Computed values

threefold vacancy beside Ti in HfO2 at Δμ(O) = −3 eV by VASP (HSE06 single points, Freysoldt) => thermodynamic trap depth for the first electron 2.26 eV, effective electron correlation energy U 0.222 eV, E_bind 0.456 eV